Formula & Space group & Case & Theory & Remark & Result \\
\hline
Ru2Cu2Zn3Cd & Fmmm & +2% biaxial strain in the (001) plane & DFT-PBEsol & - & density of states within about 0.2 eV of the Fermi level 0.472 states/eV per atom; energy relative to the unstrained cell 8.556 meV/atom; mean in-plane stress, positive in tension 4.718 GPa \\
Zn$_2$CaP & Cm, monoclinic & on the lattice of CaAu2P & rev-vdW-DF2 & - & density of states within about 0.2 eV of the Fermi level 0.409 states/eV per atom; mean Fermi velocity 5.065 10⁵ m/s \\
AgTi$_2$ & I4/mmm, tetragonal & -1.5% uniaxial strain along [001], other dimensions held & TM & - & density of states within about 0.2 eV of the Fermi level 0.576 states/eV per atom; mean Fermi velocity 3.659 10⁵ m/s \\
Al$_2$Cu$_2$Pt & P3m1, trigonal & - & MS2 & - & density of states within about 0.2 eV of the Fermi level 0.318 states/eV per atom \\
CoSi & Immm, orthorhombic & +2.25% shear strain between [010] and [001] & AM05 & - & density of states within about 0.2 eV of the Fermi level 0.556 states/eV per atom; mean Fermi velocity 3.023 10⁵ m/s \\
NiIr$_5$ & P4/mmm, tetragonal & -1% biaxial strain in the (110) plane & DFT-HSE06 & - & density of states within about 0.2 eV of the Fermi level 0.652 states/eV per atom; energy relative to the unstrained cell 5.574 meV/atom; mean in-plane stress, positive in tension -6.931 GPa \\
GaPtYSc & Amm2, orthorhombic & - & DFT (LDA) & - & density of states within about 0.2 eV of the Fermi level 0.733 states/eV per atom; mean Fermi velocity 3.164 10⁵ m/s \\
SnNi$_3$N & Pm-3m, cubic & -3% biaxial strain in the (111) plane & HISS & - & density of states within about 0.2 eV of the Fermi level 0.218 states/eV per atom \\
L12-ordered CuAu$_3$ & - & - & SCAN & doubtful: the k-mesh, or the interpolation on it, may be too coarse & density of states within about 0.2 eV of the Fermi level 0.322 states/eV per atom; mean Fermi velocity 8.460 10⁵ m/s \\
MoZrTi$_2$N$_4$ & P-6m2, hexagonal & - & OFR2 & - & density of states within about 0.2 eV of the Fermi level 0.779 states/eV per atom \\
Nb$_4$Al & I4/m, tetragonal & on the lattice of AlW4 & DFT-r2SCAN & - & density of states within about 0.2 eV of the Fermi level 0.956 states/eV per atom \\
Cu$_3$PS$_4$ & P-43m, cubic & - & DFT-PBEsol & - & density of states within about 0.2 eV of the Fermi level 0.166 states/eV per atom; shear modulus (Hill average) 33.93 GPa; Young's modulus (Hill average) 90.83 GPa; elastic constant C11 121.0 GPa; elastic constant C12 80.26 GPa; elastic constant C44 47.77 GPa \\